Crystal & Symmetry & Method & Remark & top zone-centre optical mode [cm⁻¹] \\
\hline
MgBi2ZrO6 & R-3, no. 148 & DFT-LDA & without LO-TO splitting & 697 \\
Ag4Pd4Ge & I4/mmm, no. 139 & PET-OMat-S (machine-learned potential) & without LO-TO splitting & 177 \\